Simulation summary

amorphous GaF₃ model, reaction Ga(acac)3* → Ga vacancy + Ga(acac)3(g) at a top Ga atom (originally bonded to 5 F), 1.39 nm² cell | rev-vdW-DF2//r2SCAN+rVV10 (remark: not checked against measurements; a state may be metastable; crowded by its periodic images; one site of one small amorphous model) | desorption energy of the etching product 2.30 eV
Cu(111) surface with an adatom, reaction CuCl2(PMe3)* → CuCl2(PMe3)(g) at the added Cu atom (originally bonded to 3 Cu), 1.37 nm² cell | rev-vdW-DF2//r2SCAN+rVV10 (remark: not checked against measurements; a ligand lies nearer to the terrace than to the adatom; a state may be metastable) | desorption energy of the etching product 2.76 eV
CoCl₂(101̄4), reaction Co(Me2amd)2* → Co vacancy + Co(Me2amd)2(g) (Me2amd = N,N'-dimethylacetamidinate) at a top Co atom (originally bonded to 5 Cl), 1.49 nm² cell | RPBE//r2SCAN+rVV10 (remark: not checked against measurements; another spin state is close in energy; its electronic state is in doubt) | desorption energy of the etching product -0.49 eV
a-Al₂O₃ with an areal fluorine density of 7.2×10¹⁴ cm⁻², reaction Al(CO)2* + 3 F* → Al vacancy + AlF3(CO)2(g) at a top Al atom (originally bonded to 2 O and 2 F), 1.11 nm² cell | ωB97M-V//r2SCAN+rVV10 (remark: not checked against measurements; a state may be metastable; one patch of a glass that a learned potential made; the surface is metastable, as it has a lower form) | desorption energy of the etching product 1.89 eV
LaF₃(0001), reaction La(Me2amd)* + 2 F* → La vacancy + LaF2(Me2amd)(g) (Me2amd = N,N'-dimethylacetamidinate) at a top La atom (originally bonded to 9 F), 1.33 nm² cell | HSE06-D3(BJ)//r2SCAN+rVV10 (remark: not checked against measurements) | desorption energy of the etching product 5.45 eV
FeCl₂(101̄4), reaction Fe(PMe3)* + 2 Cl* → Fe vacancy + FeCl2(PMe3)(g) at a top Fe atom (originally bonded to 5 Cl), 1.50 nm² cell | rev-vdW-DF2//r2SCAN+rVV10 (remark: not checked against measurements; includes a rearrangement of the surface; its electronic state is in doubt; the vacancy's form may be peculiar to r2SCAN+rVV10) | desorption energy of the etching product 1.36 eV
CuCl₂(001), reaction Cu(C2H5)* + Cl* → Cu vacancy + CuCl(C2H5)(g) at a top Cu atom (originally bonded to 4 Cl), 1.67 nm² cell | rev-vdW-DF2//r2SCAN+rVV10 (remark: not checked against measurements; a lower magnetic state may exist; a state may be metastable; an electron also moves, which the equation doesn't show; its electronic state is in doubt) | desorption energy of the etching product 3.19 eV
(1̄11) crystal plane of beta-phase ZrF₄, as a surface, reaction Zr* + 4 F* → Zr vacancy + ZrF4(g) at a top Zr atom (originally bonded to 6 F), 1.80 nm² cell | HSE06-D3(BJ)//r2SCAN+rVV10 (remark: not checked against measurements) | desorption energy of the etching product 2.41 eV
amorphous AlF₃ model, reaction Al(NMe2)2* + F* → Al vacancy + AlF(NMe2)2(g) at a top Al atom (originally bonded to 5 F), 1.39 nm² cell | RPBE//r2SCAN+rVV10 (remark: not checked against measurements; one site of one small amorphous model) | desorption energy of the etching product 1.53 eV
fluorinated wurtzite ZnO(10-10), with 11.9 F per nm², reaction Zn(OH)* + F* → Zn vacancy + ZnF(OH)(g) at a top Zn atom (originally bonded to 4 F and 1 O), 1.34 nm² cell | RPBE//r2SCAN+rVV10 (remark: not checked against measurements; the surface is metastable, as it has a lower form) | desorption energy of the etching product 1.62 eV
LiF(100), reaction Li(CO)* + F* → Li vacancy + LiF(CO)(g) at a top Li atom (originally bonded to 5 F), 1.18 nm² cell | r2SCAN+rVV10 (remark: not checked against measurements) | desorption energy of the etching product 3.94 eV
HfF₄(100), reaction HfBr2* + 2 F* → Hf vacancy + HfF2Br2(g) at a top Hf atom (originally bonded to 6 F), 1.52 nm² cell | ωB97M-V//r2SCAN+rVV10 (remark: not checked against measurements; a state may be metastable) | desorption energy of the etching product 3.49 eV
a-HfO₂ with an areal fluorine density of 6.7×10¹⁴ cm⁻², reaction Hf(PMe3)* + 4 F* → Hf vacancy + HfF4(PMe3)(g) at a top Hf atom (originally bonded to 5 F and 1 O), 1.19 nm² cell | HSE06-D3(BJ)//r2SCAN+rVV10 (remark: not checked against measurements; a state may be metastable; one patch of a glass that a learned potential made; the surface is metastable, as it has a lower form) | desorption energy of the etching product 4.41 eV
YF₃(010), reaction YI* + 2 F* → Y vacancy + YF2I(g) at a top Y atom (originally bonded to 8 F), 1.66 nm² cell | HSE06-D3(BJ)//r2SCAN+rVV10 (remark: not checked against measurements) | desorption energy of the etching product 5.96 eV
fluorine-terminated m-ZrO₂(1̄11) with a F surface density of 18.0 nm⁻², reaction Zr(acac)4* → Zr vacancy + Zr(acac)4(g) at a top Zr atom (originally bonded to already come out onto the surface, 6.4 Å from its site, and has 6 F), in a rebuilt form of the surface, 1.33 nm² cell | HSE06-D3(BJ)//r2SCAN+rVV10 (remark: not checked against measurements; a state may be metastable; crowded by its periodic images; includes a rearrangement of the surface; the surface has many rebuilt forms, and lower ones may exist; the surface is metastable, as it has a lower form) | desorption energy of the etching product 3.71 eV
(010) surface of fluorinated β-Ga₂O₃, 11.6 F atoms/nm², reaction Ga(acnac)* + 2 F* → Ga vacancy + GaF2(acnac)(g) (acnac = 4-iminopent-2-en-2-olate) at a top Ga atom (originally bonded to 3 F and 2 O), 1.37 nm² cell | rev-vdW-DF2//r2SCAN+rVV10 (remark: not checked against measurements; the surface is metastable, as it has a lower form) | desorption energy of the etching product 4.15 eV
MgCl₂(101̄4), reaction Mg(acac)* + Cl* → Mg vacancy + MgCl(acac)(g) at a top Mg atom (originally bonded to 5 Cl), 1.56 nm² cell | r2SCAN+rVV10 (remark: not checked against measurements) | desorption energy of the etching product 2.83 eV
(101) facet of anatase TiO₂, fluorinated with 10.3 F per nm², reaction TiCl4* → Ti vacancy + TiCl4(g) at a top Ti atom (originally bonded to 4 O and 2 F), 1.16 nm² cell | ωB97M-V//r2SCAN+rVV10 (remark: not checked against measurements; a state may be metastable) | desorption energy of the etching product 2.11 eV
NiCl2(10-14), reaction Ni(tfac)2* → Ni vacancy + Ni(tfac)2(g) (tfac = trifluoroacetylacetonate) at a top Ni atom (originally bonded to 5 Cl), 1.44 nm² cell | rev-vdW-DF2//r2SCAN+rVV10 (remark: not checked against measurements; another spin state is close in energy) | desorption energy of the etching product 1.15 eV
F-covered bixbyite In₂O₃(111) with 3.4 F atoms per nm², reaction In(Me2amd)3* → In vacancy + In(Me2amd)3(g) (Me2amd = N,N'-dimethylacetamidinate) at a top In atom (originally bonded to 3 O and 3 F), 1.78 nm² cell | rev-vdW-DF2//r2SCAN+rVV10 (remark: not checked against measurements; a state may be metastable) | desorption energy of the etching product 2.75 eV
MgF₂(110), reaction Mg(CO)* + 2 F* → Mg vacancy + MgF2(CO)(g) at a top Mg atom (originally bonded to 5 F), 1.58 nm² cell | rev-vdW-DF2//r2SCAN+rVV10 (remark: not checked against measurements) | desorption energy of the etching product 5.49 eV
HfF4(100), reaction Hf(CO)* + 4 F* → Hf vacancy + HfF4(CO)(g) at a top Hf atom (originally bonded to 6 F), 1.52 nm² cell | rev-vdW-DF2//r2SCAN+rVV10 (remark: not checked against measurements) | desorption energy of the etching product 2.81 eV
amorphous AlOF model, reaction AlBr3* → Al vacancy + AlBr3(g) at a top Al atom (originally bonded to 4 F and 2 O), in a rebuilt form of the surface, 1.39 nm² cell | ωB97M-V//r2SCAN+rVV10 (remark: not checked against measurements; a state may be metastable; one site of one small amorphous model) | desorption energy of the etching product 4.52 eV
Ir(111) surface with an adatom, reaction Ir(HCOO)2* → Ir(HCOO)2(g) at the added Ir atom (originally bonded to 3 Ir), 1.59 nm² cell | r2SCAN+rVV10 (remark: not checked against measurements) | desorption energy of the etching product 4.87 eV
ZnCl₂(100) (δ polymorph), reaction Zn* + 2 Cl* → Zn vacancy + ZnCl2(g) at a top Zn atom (originally bonded to 4 Cl), 1.82 nm² cell | ωB97M-V//r2SCAN+rVV10 (remark: not checked against measurements) | desorption energy of the etching product 2.52 eV
(111) crystal plane of beta-phase PbF₂, as a surface, reaction Pb(OCH3)* + F* → Pb vacancy + PbF(OCH3)(g) at a top Pb atom (originally bonded to 7 F), 1.35 nm² cell | RPBE//r2SCAN+rVV10 (remark: not checked against measurements; the vacancy's form may be peculiar to r2SCAN+rVV10) | desorption energy of the etching product 1.52 eV
InF₃(011̄2), reaction InBr2* + F* → In vacancy + InFBr2(g) at a top In atom (originally bonded to 6 F), 1.17 nm² cell | r2SCAN+rVV10 (remark: not checked against measurements; a state may be metastable) | desorption energy of the etching product 3.92 eV